| compound | symmetry | case | theory | remark | result |
|---|---|---|---|---|---|
| ordered Hg$_{0.5}$Zn$_{0.5}$S | Pmn2$_{1}$ | - | GGA-PBEsol | - | electron effective mass 0.07 electron masses |
| Ge$_{4}$La$_{2}$Pd$_{3}$Ru | P$\bar{4}$m2 | Ru$_{Pd}^{0}$ defect (5-fold site), 30-atom cell, from the pure elements | r²SCAN | - | formation energy 0.79 eV |
| KNa$_{2}$O$_{4}$V | I$\bar{4}$2m | (100) slab, 14.3 Å film | r²SCAN+rVV10 | - | electron affinity 2.68 eV |
| CGe$_{2}$Mo$_{2}$Y$_{2}$ | - | slab cut parallel to the (100) plane, about 9 Å thick (on the ordered crystal's own axes), with Cr for the outermost Mo | r²SCAN | - | magnetic moment 0.69 μB per atom |
| AuBa$_{2}$Sn$_{3}$ | Fmmm | Al$_{Sn}$ defect (site 1 of 2), 1 in 12 | r²SCAN+SOC | doubtful: it includes the strain energy of another functional's geometry | substitution energy 0.31 eV |
| Ba$_{4}$GaO | Pmn2$_{1}$ | Va$_{O}^{0}$ defect, 24-atom cell | HSE | - | density of states within about 0.4 eV of the Fermi level 0.745 states/eV per atom |
| FeGaGe | Fddd | (010) slab, 4.3 Å film | r²SCAN | - | work function 4.24 eV |
| MgCd2ZnO4 | P2/m | neutral Cd-on-Mg antisite, 32-atom cell, from the pure elements | PET-MAD-S 1.6 (machine-learned potential) | - | formation energy 3.60 eV |
| AgAsGa$_{2}$Se$_{2}$ | I$\bar{4}$m2 | Zn$_{Ga}$ defect, 1 in 10 | DFT-LDA | doubtful: it includes the strain energy of another functional's geometry | substitution energy 0.35 eV |
| S$_{2}$Se$_{4}$Sn$_{2}$Ta | P3m1 | Cl$_{S}$ defect (next to 3 Ta), 1 in 8 | HSE06+D3(BJ) | doubtful: the average over energy may be far from the value at the Fermi level itself, and can even change the other way | density of states within about 0.4 eV of the Fermi level 0.162 states/eV per atom |
| ordered SnS$_{0.75}$SeTe$_{0.25}$ | R3m | Va$_{S}^{0}$ defect, 24-atom cell, from the pure elements | PET-MAD-S 1.6 (machine-learned potential) | doubtful | formation energy 1.50 eV |
| AlBiCa$_{2}$O$_{6}$ | P2$_{1}$/c | - | HSE | - | volume 11.6 Å³ per atom |